Computed values

1. SiH2Cl adsorbed on Si-terminated CoSi2(111): rev-vdW-DF2 shortest bond from adsorbate Si to surface Co 2.35 Å, shortest bond from adsorbate Si to surface Si 2.82 Å, Si-H bond length within the adsorbate 1.50 Å, Si-Cl bond length within the adsorbate 2.12 Å
2. Cu9S5 (R-3m): r²SCAN lattice constant a (hexagonal axes) 3.850 Å, lattice constant c (hexagonal axes) 48.111 Å